Calculated properties

Formula & Symmetry & System & Functional & Remark & Result \\
\hline
AgBi2F8 & C2/m & at 20 GPa & DFT-PBEsol & doubtful: the average over energy may be far from the value at the Fermi level itself, and can even change the other way & density of states within about 0.4 eV of the Fermi energy 0.304 states/eV per atom \\
CaMgSc8Cd2Zn4 & P2/m & - & DFT-PBEsol & - & density of states within about 0.4 eV of the Fermi energy 1.000 states/eV per atom \\
Sr₃RuFe₂O₉ & P3̄m1 & - & DFT (r2SCAN) & - & density of states within about 0.4 eV of the Fermi energy 0.187 states/eV per atom; spin polarisation of the electronic states near the Fermi level 9.85 %; largest local spin magnetic moment μ_spin 3.591 μB \\
Ta6WMo & Fmmm & - & DFT-PBEsol & - & density of states within about 0.4 eV of the Fermi energy 1.066 states/eV per atom \\
Pt₂BiN₃ & P2₁ & - & DFT (LDA) & - & density of states within about 0.4 eV of the Fermi energy 0.292 states/eV per atom \\
CoIrPt₄Al₈ & C2/m & under biaxial strain of -0.8% in the (010) plane & optPBE-vdW & - & density of states within about 0.4 eV of the Fermi energy 0.199 states/eV per atom \\
Ag₃CuBr₈ & R3̄m & - & OFR2 & - & density of states within about 0.4 eV of the Fermi energy 0.865 states/eV per atom \\
Ag₂Sb₂MnSe₆ & C2 & C2-ordered, unlike-pair fraction 44% & DFT (r2SCAN) & - & density of states within about 0.4 eV of the Fermi energy 0.380 states/eV per atom; spin polarisation of the electronic states near the Fermi level 37.44 %; largest local spin magnetic moment μ_spin 4.188 μB; relative energy vs. C2/m ordering 6.046 meV/atom \\